DFT results

When a (111) superlattice of rock-salt MgO and ZnO (1 and 1 cation planes in turn, stress-free) is calculated with DFT (LDA) (remark: not checked against measurements), the energy with respect to 0.5 rock-salt MgO + 0.5 wurtzite ZnO is 101.4 meV per formula unit.